Q: What does HSE06-D3(BJ)//r2SCAN+rVV10 give for the reaction O-Ti(OiPr)3* + O3 → O-Ti(OiPr)2(OCMe2-OOOH)* (oxidant's insertion; following O-H* + Ti(OiPr)4 → O-Ti(OiPr)3* + iPrOH; the grafted Ti is bonded to one O and one OH of the surface) on hydroxylated anatase TiO2(001) (4.7 terminal OH nm⁻²) (surface supercell of 1.28 nm²) (remark: not checked against measurements; one determinant describes ozone poorly)?
A: The activation energy with respect to the adsorbed reactant is 0.09 eV, the ΔE‡ measured from the infinitely separated reactants is 0.07 eV, the reverse barrier is 2.63 eV and the overall activation energy, largest rise from any state to a later one is 0.09 eV.

Q: What does ωB97M-V//ωB97X-D3(BJ) give for the gas-phase dissociative electron attachment e⁻ + RuS2 → RuS⁻ + S (remark: not checked against measurements; unsure, as CCSD(T) disagrees; a ground state's spin is unsure)?
A: The thermochemical reaction threshold ΔE(0 K) is 1.75 eV.